Calculated properties

Ca7Mg5Te4O24 (R3) by hybrid DFT (HSE06) => calculated band gap 5.04 eV